We ran r²SCAN with HSE06 band edges on As_Si in tetragonal Mg₂SnSiP₄ (I4̄, #82) and found that its zero phonon line (hole capture at charge 0) is 1.59 eV, its relaxation energy (hole capture at charge 0) is 0.24 eV, its mean phonon energy (hole capture at charge 0) is 36 meV, its lower bound on the Huang Rhys factor (hole capture at charge 0) is 6.5, its classical barrier to nonradiative capture (hole capture at charge 0) is 1.94 eV and its emission peak if radiative (hole capture at charge 0) is 1.36 eV.
We ran r²SCAN with HSE06 band edges on Tiᵢ in α-bismuth tetratitanate (remark: further charges may be stable) and found that its zero phonon line (hole capture at charge 0) is 2.93 eV, its relaxation energy (hole capture at charge 0) is 0.52 eV, its mean phonon energy (hole capture at charge 0) is 73 meV, its lower bound on the Huang Rhys factor (hole capture at charge 0) is 7.1, its classical barrier to nonradiative capture (hole capture at charge 0) is 2.81 eV and its emission peak if radiative (hole capture at charge 0) is 2.41 eV.